{"compound": "MgZn5S3Te3", "space_group": "#156", "method": "GLLB-SC", "average electron effective mass [m0]": 0.18}
{"compound": "C12H8AgN5O3", "space_group": "C2", "method": "r2SCAN+D3(BJ)", "remark": "doubtful", "average electron effective mass [m0]": 2.52}
{"compound": "LiSb3O4Br2", "space_group": "#38", "system": "(100)-plane biaxial strain: +2%, cell clamped out of plane", "method": "hybrid DFT (HSE06)", "average electron effective mass [m0]": 0.50}
{"compound": "Rb2TeAt6", "space_group": "I4/m", "method": "DFT (r2SCAN)", "average electron effective mass [m0]": 0.41}